Calculated properties

We ran HISS on an O vacancy near the interface of an amorphous SiO2 layer on a MoS2 monolayer (8.0 Å into the amorphous SiO2 from interface 1, total charge 0, reaction: Si-Si + H2O → Si-OH + H-Si) (remark: one path at one site in one model; may include a change elsewhere in the stack; not checked against measurements) and found that its EIS − E(site⁰) − E(H2O, gas) is 0.30 eV, its TS energy referenced to the separated reactants, neutral site and gas-phase H2O is 1.30 eV and its energy of the final state with respect to the neutral site plus free H2O is -2.02 eV.
We ran r2SCAN+rVV10 on a regular Si-Ge bond near the interface of SiO2 on Ge(001) (0.2 Å into the amorphous SiO2 from interface 2, total charge 0, reaction: Si-Ge + H2O → Si-OH + H-Ge) (remark: one path at one site in one model; not checked against measurements) and found that its EIS − E(site⁰) − E(H2O, gas) is -0.42 eV, its TS energy referenced to the separated reactants, neutral site and gas-phase H2O is 0.53 eV and its energy of the final state with respect to the neutral site plus free H2O is -0.47 eV.